According to rev-vdW-DF2, the reaction acac* → CH3C(CH)O* + CH3CO* on Ir(100) (acac: acetylacetonate) (remark: not checked against measurements) has a reaction energy E<sub>rxn</sub>, non-interacting separate adsorbates of -0.74 eV.